| Compound | Space group | Case | Theory | Remark | Result |
|---|---|---|---|---|---|
| the (203)[010] symmetric tilt grain boundary in C11b MoSi2 | - | - | RPBE | not checked against measurements | work of separation 2.72 J/m2 |
| an O vacancy in amorphous In-Ga-Zn oxide (In:Ga:Zn = 2:1:1) | - | 171-atom sample no. 6, Fermi level at the conduction band minimum, against ½O2 | HISS | a learned potential made the glass; not checked against measurements | ΔE$_{f}$ of the most stable configuration among the sites, q = +2 2.83 eV; ΔE$_{f}$ of the most stable configuration among the sites, q = 0 2.95 eV |
| F_O in a-InGaZnO$_{4}$ | - | O site with Ga–O = 1.81 Å, Zn–O = 2.00 Å and In–O = 2.10 Å before defect formation | HISS | a learned potential made the glass; not checked against measurements; one site in one model; includes a lasting rearrangement of the glass | (+/-) transition level below the conduction band -0.45 eV |
| Al(CH$_{3}$)$_{3}$(a) → Al(CH$_{3}$)$_{2}$(a) + CH$_{3}$(a) on the molybdenum (321) surface | - | - | r2SCAN+rVV10//rev-vdW-DF2 | this method puts whole depositions too far uphill | reaction energy with each species adsorbed separately -0.79 eV |
| dimerized Si(100)-(2×1) slab with one Si–OH and one Si–H bond per dimer (all Si–OH on the same side of the row) | - | band of the Hf-O stretch of O bonded to Hf and Si (mixed with the motion of the slab's own bonds; one mode per cell) at the reacting site after the step O-H* + Hf(NEtMe)4 → O-Hf(NEtMe)3* + HNEtMe, cell area 1.2 nm² | r2SCAN+rVV10 | the product may have lower forms | harm. freq. 472 cm^-1; vibrational wavenumber in the harmonic approximation with hydrogen exchanged for deuterium 474 cm^-1 |
| zinc blende GaSb | #216 | antimony-site tellurium, charge +1, defect conc. 1E20 cm-3, w/o free-carrier scattering | r2SCAN + T-matrix and Boltzmann transport | this method missed its lab check on dopants that give free carriers; the defect's scattering is probably a little low | lattice thermal conductivity at 300 K with defect scattering from force-constant changes only 32.5 W/(m K) |
| gaseous SnMe2(iPr) | - | name: isopropyldimethyltin | binary-encounter-Bethe (BEB) theory on Hartree-Fock orbitals with an ωB97M-V threshold | not checked against measurements | 8 eV total electron ionisation (EI) cross-section 0.218 Å²; 10 eV total electron ionisation (EI) cross-section 0.708 Å²; 12 eV total electron ionisation (EI) cross-section 1.59 Å²; 15 eV total electron ionisation (EI) cross-section 3.22 Å²; 20 eV total electron ionisation (EI) cross-section 7.55 Å²; 30 eV total electron ionisation (EI) cross-section 13.4 Å² |
| bare monoclinic HfO2(-111) | - | reaction Hf* + WF6(g) → [1 W in Hf's place, with 2 F adsorbed]* + HfF4(g) at a top Hf atom (originally bonded to 6 O), 1.31 nm² cell | RPBE//r2SCAN+rVV10 | not checked against measurements | conversion reaction energy -1.54 eV |
| 4H-SiC | - | silicon-site sodium, neutral defect at the silicon k site in 4H, 3 unpaired spins | r²SCAN | - | radial distance R of the 3 nearest C atoms from Na 2.19 Å; spring constant along the Na–C axis for each of the 3 nearest C atoms 5.4 eV/Å²; Na–C distance (4th nearest C atom) 2.23 Å; bond-stretching force constant k between Na and its 4th closest C atom 4.8 eV/Å² |
| F⁺ fragment ion production via e⁻ + CH$_{3}$CF$_{2}$CH$_{3}$ → CH$_{3}$CFCH$_{3}$ + F⁺ + 2e⁻ in the gas phase | - | parent molecule: 2,2-difluoropropane | B2GP-PLYP-D3(BJ)//ωB97X-D3(BJ) | this method's mean absolute error is over its lab check's limit | thermochemical threshold at 0 K 22.48 eV |
| zinc blende InAs | - | arsenic-site bromine | r2SCAN+rVV10 with HSE06 band edges + a hydrogenic model with r2SCAN's band mass | spin-orbit coupling matters here, and is left out; this method missed its lab check | (2+/+) double donor level above the valence band 0.41 eV; (2+/+) double donor level below the conduction band 0.01 eV; (+/0) donor level above the valence band 0.42 eV; (+/0) donor level below the conduction band 0.00 eV |
| isolated system of one neutral aluminum atom and one neutral chromium atom | - | lowest state found, head-on (180° c.m. scattering), c.m. energies | scalar-relativistic PBE0 | not checked against measurements | minimum interatomic separation R$_{min}$ in a collision at 1 eV 1.926 Å; minimum interatomic separation R$_{min}$ in a collision at 3 eV 1.743 Å; minimum interatomic separation R$_{min}$ in a collision at 10 eV 1.446 Å; minimum interatomic separation R$_{min}$ in a collision at 30 eV 1.171 Å; minimum interatomic separation R$_{min}$ in a collision at 100 eV 0.908 Å; minimum interatomic separation R$_{min}$ in a collision at 300 eV 0.656 Å |